crystal & space group & system & functional & remark & electron affinity [eV] & measured \\
\hline
CaMgSbI & R$\bar{3}$m & atomically thin sheet, 2-layer slab & rMS-RPBEl & - & 3.46 & - \\
YAgSe2 & P-3m1 & (11-20) surface, 12.1 Å film & HISS & - & 3.45 & - \\
(101)-oriented tetragonal SrWO$_4$ surface & - & d$_{slab}$ = 14.8 Å & HLE16 & - & 2.98 & - \\
TiSnS$_3$Se & - & atomically thin sheet & GAM & doubtful & 5.49 & - \\
(11$\bar{2}$0)-oriented WSiC$_2$ surface & R3m & d$_{slab}$ = 6.2 Å & PBEsol & - & 4.71 & - \\
Sc2TiO5 & Cmcm & (001) surface, 5.0 Å film & vdW-DF3-opt1 & - & 2.16 & - \\
Al4GaP3As2 & Cm & (010) surface, 3.9 Å film & PBEsol & - & 3.79 & - \\
Sr3PbTe4 & P4/mmm & (110) surface, 16.4 Å film & HSE06 & - & 2.93 & - \\
(110)-oriented Ba$_2$GeO$_2$Te$_2$ surface & P2$_1$/m & d$_{slab}$ = 9.3 Å & LDA & - & 2.52 & - \\
In$_5$Ga$_3$Te$_4$Se$_4$ & Cm & atomically thin sheet, 2-layer slab & HSE12s & doubtful & 4.11 & - \\
AlB2N3 & P63/mcm & sheet, 2 layers & LDA & - & 2.25 & - \\
(010)-oriented HgZn$_4$S$_2$Te$_3$ surface & Cm & d$_{slab}$ = 6.2 Å & LDA & - & 3.66 & - \\
Bi$_2$Se$_2$Te & R3m & atomically thin sheet, 2-layer slab & r²SCAN+rVV10 & doubtful & 4.48 & - \\
(10$\bar{1}$1)-oriented CaZn$_2$Bi$_2$ surface & P$\bar{3}$m1 & d$_{slab}$ = 10.4 Å & vdW-DF3-opt2 & - & 3.94 & - \\
(010)-oriented ordered TlCl$_{0.6}$Br$_{0.4}$ surface & C2/m & d$_{slab}$ = 4.4 Å & PBEsol & - & 2.15 & - \\
M-YTaO4 & C2/c & (110) surface, 14.2 Å film & r²SCAN+rVV10 & - & 1.06 & - \\
LiLa2SbO6 & P21/c & (010) surface, 8.6 Å film & HSEsol+SOC & - & 2.58 & - \\
Sc2Bi2Sb2Te9 & Cm & sheet, 2 layers & N12 & - & 3.95 & - \\
(001)-oriented RaAg$_2$SnSe$_4$ surface & I222 & d$_{slab}$ = 8.5 Å & BEEF-vdW & - & 4.33 & - \\
(110)-oriented InGa$_2$Sb$_3$ surface & Cmc2$_1$ & d$_{slab}$ = 4.3 Å & r2SCAN & - & 3.69 & - \\
(110)-oriented CdGeN$_2$ surface & I$\bar{4}$2d & d$_{slab}$ = 5.2 Å & PBEsol+D3(BJ) & - & 4.43 & - \\
(10$\bar{1}$1)-oriented ilmenite-type ZnSnO$_3$ surface & R$\bar{3}$ & d$_{slab}$ = 17.5 Å & r2SCAN & - & 5.18 & - \\
(100)-oriented Ba$_3$SiCl$_2$ surface & Immm & d$_{slab}$ = 4.7 Å & HSEsol & - & 1.71 & - \\
(110)-oriented CaYIr surface & F$\bar{4}$3m & d$_{slab}$ = 7.1 Å & HSE06 & - & 3.05 & - \\
CdNiF$_4$ & - & (010) surface slab, approximately 10 Å in thickness, {110}-oriented in the parent tetragonal frame, chlorine in place of the outermost fluorine & HSEsol & - & 4.71 & - \\
(100)-oriented Mg$_2$CdZn$_2$Se$_5$ surface & I$\bar{4}$m2 & d$_{slab}$ = 6.2 Å & PBEsol & - & 3.81 & - \\
(010)-oriented CsAsH surface & C2/m & d$_{slab}$ = 8.5 Å & HSEsol & - & 2.32 & - \\
(11$\bar{2}$0)-oriented Ca$_2$Zn$_2$SiGe surface & P$\bar{6}$m2 & d$_{slab}$ = 4.2 Å & r2SCAN & - & 3.09 & - \\
(11$\bar{2}$0)-oriented SrPtTeO$_6$ surface & P312 & d$_{slab}$ = 5.2 Å & TM & - & 5.81 & - \\
(100)-oriented AcOCl surface & P4/nmm & d$_{slab}$ = 8.4 Å & HSE06 & - & 1.20 & - \\
(11$\bar{2}$0)-oriented CsKNa$_2$Te$_2$ surface & P$\bar{3}$m1 & d$_{slab}$ = 10.7 Å & r2SCAN & - & 1.79 & - \\
(11$\bar{2}$0)-oriented CdS surface & R3m & d$_{slab}$ = 4.1 Å & HSE06 & - & 3.47 & CdS (P63mc): electron affinity 4.5 eV (n-type) \\